Simulation summary

formula	symmetry	system	theory	remark	net moment [μB/atom]
rhombohedral Cu₅AgCo (112̄0)	No. 160	t_film = 5.2 Å	DFT-PBEsol	-	0.26
trigonal Fe₂YO₆	No. 162	-	DFT-r2SCAN	-	0.56
Sr2UCuAgS5	Cm	-	DFT-HSE06	-	0.20
tetragonal Al₃PtFe₂	No. 123	-	SOGGA	-	0.09
tetragonal GaFeLa₂C	No. 123	-	rMS-RPBEl	-	0.15
tetragonal IrCs₂ClBr₅	No. 107	-	DFT-r2SCAN	-	0.11
MgV2Cl6	C2/m	sheet, 2 layers	HSE12	not the ground state	0.67
silver ferrite (AgFeO₂)	-	thin film exposing the (001) face, film thickness ~10 Å, plane indexed on the ordered lattice, Na replacing the outermost Ag atoms	optPBE-vdW	-	0.50
NaCl-type plutonium monotelluride (110)	-	t_film = 6.5 Å	mBEEF	-	3.00
TiTa4Mn5	P4/mmm	(110) surface, 6.4 Å film	DFT-PBEsol	-	0.42
tetragonal Rh₄VMg₃	No. 123	-	DFT-HSE06	doubtful: the run may have ended in a false, metastable or unconverged electronic or spin state	0.13
Ti2VO6	Pnnm	(100) surface, 7.0 Å film	DFT-HSE06	-	0.11